DFT results

Compound	Space group	Method	Remark	Result
AuAgCa<sub>2</sub>P<sub>2</sub>	C2/m	r2SCAN+D4	doubtful: it includes the strain energy of another functional's geometry	formation energy per atom -0.91 eV per atom
BeZnPb2As4	I-4	r2SCAN	-	density of states N(E) averaged over approximately E<sub>F</sub> ± 0.4 eV 0.072 states/eV per atom; maximum phonon frequency at Γ (simulation cell) 495.6 cm-1